[HISS] F_O defect in a-In-Ga-Zn-O with a cation ratio of In:Ga:Zn = 2:3:1, O site with Ga–O = 1.87 Å and In–O = 2.12, 2.14 Å before defect formation (remark: a learned potential made the glass; not checked against measurements; one site in one model): ΔE for filling V_O with ½F₂ (q = 0 → +1, EF = E_CBM, negative if favorable) = -4.43 eV, ΔE for filling V_O with ½F₂ (q = +2 → +1, EF = E_CBM, negative if favorable) = -5.07 eV
[transition-state theory on rev-vdW-DF2//r2SCAN+rVV10] bare cobalt(0001), Hf(NO3)4 adsorbed, 0.84 nm² supercell (remark: this method missed its lab check on desorption; a lower, reacted state exists): Arrhenius activation energy of molecular desorption at 250 °C = 2.05 eV, log10 of the rate constant for non-dissociative desorption in s⁻¹ at 150 °C = -4.9, log10 of the rate constant for non-dissociative desorption in s⁻¹ at 250 °C = -0.2, log10 of the rate constant for non-dissociative desorption in s⁻¹ at 350 °C = 3.0, log10 of the rate constant for non-dissociative desorption in s⁻¹ at 450 °C = 5.2
[hybrid DFT (HSE06)] zinc-blende GaAs in F-43m, vacancy of As, charge +2, spin 1/2, about C3v symmetry, nucleus: As with 4 Ga at 2.45 to 2.46 Å, 6.03 Å from the atom with the most spin, mean of 6 alike (remark: this charge is never the stable one; the isotropic part lacks core polarization; in a test radical the isotropic part was over 25% off the all-electron value): smallest-magnitude principal value of the ⁷⁵As hyperfine tensor = 14.7 MHz, arsenic-75 hyperfine tensor eigenvalue with the middle absolute value = 15.6 MHz, largest-magnitude principal value of the ⁷⁵As hyperfine tensor = 18.7 MHz
[ωB97M-V/SMD//B3LYP-D4] the aqueous cleavage of the Si-C bond of Si(CH2SiH3)F2-CH2SiH3 (a cluster model of SiC or SiCO) by water, 3 further explicit waters, in pure water, direct path with no adduct (remark: this method missed its lab check): ΔG‡ at 25 °C (maximum rise in G from the reactants or any prior minimum) = 170.2 kJ/mol, base-10 logarithm of the per-bond Eyring rate (s⁻¹) in neat water at 25 °C = -17.0
[scalar-relativistic r2SCAN] isolated neutral Tc–Bi atom pair, collision treated classically, repulsive wall only, lowest state found, as a function of relative translational energy (remark: not checked against measurements): momentum-transfer cross section at 100 eV = 5.85 Å², momentum-transfer cross section at 300 eV = 3.76 Å², momentum-transfer cross section at 1000 eV = 2.13 Å², momentum-transfer cross section at 3000 eV = 1.19 Å²
[PBEsol on HSE06 geometries] 4H-silicon carbide in P6₃mc, Ti atom occupying a Si lattice site paired with a Si-site vacancy, 4H polytype, q = -2, S = 1, h and k sites of the Si sublattice, near-Cs symmetry: net spin magnetization summed over all C sites = 1.85 electrons, net spin magnetization summed over all Si sites = 0.15 electrons, net spin magnetization summed over all Ti sites = 0.00 electrons
[detailed balance with unit sticking on RPBE//rev-vdW-DF2] SiH₃Br* on Mo(111) (remark: the same calculation in rev-vdW-DF2 missed its lab check on binding energies): log10 of the desorption rate constant in s⁻¹ at 200 °C = 2.4, log10 of the desorption rate constant in s⁻¹ at 300 °C = 4.8, log10 of the desorption rate constant in s⁻¹ at 400 °C = 6.4
[DD-RSH-CAM] Pb2ZrTiO6 in R3m, Na on Pb's site, on the 3a site with 9 O neighbours at a mean 2.77 Å (remark: this charge state isn't settled): minimum Na–O interatomic distance in charge state +3 = 2.47 Å, distance of the Na atom from the lattice site, charge +3 = 0.16 Å, minimum Na–O interatomic distance in charge state +2 = 2.37 Å, distance of the Na atom from the lattice site, charge +2 = 0.46 Å, minimum Na–O interatomic distance in charge state -1 = 2.43 Å, distance of the Na atom from the lattice site, charge -1 = 0.05 Å
[r2SCAN with semicore states] low-density amorphous InGaZnO₄ (4.75 g/cm³), 24 Zn atoms, quenched, defect-free, sample ID 7 (remark: such values missed their lab check; a learned potential made the glass): absolute zinc-67 quadrupolar coupling C_Q averaged over all zinc atoms = 28.0 MHz, mean absolute ⁶⁷Zn quadrupolar coupling constant C_Q over the 3 sites coordinated by 3 O atoms = 53.7 MHz, mean absolute ⁶⁷Zn quadrupolar coupling constant C_Q over the 21 sites coordinated by 4 O atoms = 24.4 MHz
[HSE06 on r2SCAN geometries] aluminum arsenide (AlAs) in F4̄3m, As-site C at the (111) ISF, q = -1 (remark: not checked against measurements): dopant segregation energy at the site closest to the fault plane, taken from the side of the polar fault with the lower dopant energy, negative values meaning segregation is favored = 0.035 eV, minimum segregation energy over sites near the planar fault, for the side of the polar fault on which the defect has the lower energy, negative if bound to the fault = 0.013 eV
[rev-vdW-DF2] adsorbed Ni(CO)₄ on NiAl(110) (mixed Al/Ni termination, Al precoverage 12.8 nm⁻²), surface cell area 0.94 nm² (remark: the surface itself rearranges; an adsorbed state may be short-lived): minimum adsorbate–surface Ni–Al distance = 2.48 Å, minimum adsorbate–surface C–Al distance = 2.03 Å, minimum adsorbate–surface O–Al distance = 1.85 Å, maximum Ni–C bond distance in the adsorbate = 2.15 Å, maximum C–O bond distance in the adsorbate = 1.53 Å
[LAK on r2SCAN geometries] amorphous In-Zn oxide (In:Zn = 1:2), In atom (bonded to 4 O and 1 H; to 5 O without the defect; 2.25 Å from the defect) at interstitial H (charge -1; as H on metal; nearest metals Zn at 1.6 Å, In at 2.3 Å, In at 2.5 Å, Zn at 2.8 Å and In at 3.1 Å) (remark: such values missed their lab check, which had only other elements; a learned potential made the glass; the structure isn't a minimum in HSE06; usually not the lowest form at this charge; includes a lasting rearrangement of the glass; the sign means little, as η is near 1): ¹¹⁵In quadrupolar coupling constant C_Q = -255 MHz
[r2SCAN+rVV10] a-HfO₂ with an OH site density of 6.7 sites/nm², MoCl5 adsorbed, 1.19 nm² supercell (remark: includes a rearrangement of the surface; one patch of a glass that a learned potential made): minimum Mo(molecule)–O(surface) distance = 1.77 Å, minimum Cl(molecule)–Hf(surface) distance = 2.70 Å, minimum Cl(molecule)–H(surface) distance = 2.26 Å, Δd_max(Mo–Cl)/d0 upon adsorption = 14 %, net Bader charge of the adsorbed molecule = -0.58 e
[transition-state theory on rev-vdW-DF2//r2SCAN+rVV10] H-covered Si(001)-2×1, with one As atom just under the site, reaction H* + H* → H2(g) (recombinative desorption) at the two atoms of one dimer (Si-H and Si-H), 2.36 nm² cell (remark: r2SCAN+rVV10 missed its lab check on barriers): common logarithm of the reaction rate constant over the barrier (s⁻¹) at T = 400 °C = -1.2, common logarithm of the reaction rate constant over the barrier (s⁻¹) at T = 600 °C = 2.3, common logarithm of the reaction rate constant over the barrier (s⁻¹) at T = 800 °C = 4.5, common logarithm of the reaction rate constant over the barrier (s⁻¹) at T = 1000 °C = 6.0
[DFT (r2SCAN)] non-crystalline Ga-Zn oxide of metal composition Ga:Zn = 1:1, Zn atom (bonded to 4 O; 3.34 Å from the defect) at interstitial H (charge -1; as H on metal; nearest metals Ga at 1.6 Å, Zn at 2.4 Å, Ga at 3.0 Å, Ga at 3.2 Å and Zn at 3.3 Å) (remark: such values missed their lab check; a learned potential made the glass; usually not the lowest form at this charge): ⁶⁷Zn C_Q = 22.1 MHz, asymmetry ηQ of the quadrupole coupling tensor = 0.79
[rev-vdW-DF2] Zr substituting for W in free-standing monolayer 2H-WS₂ (remark: such values missed their lab check): trap level Et − Ev (0/-1) = 0.62 eV, trap depth Ec − Et (0/-1) = 1.24 eV, vacuum-aligned ε(0/-1) = -5.31 eV, trap level Et − Ev (-1/-2) = 1.67 eV, trap depth Ec − Et (-1/-2) = 0.20 eV, vacuum-aligned ε(-1/-2) = -4.26 eV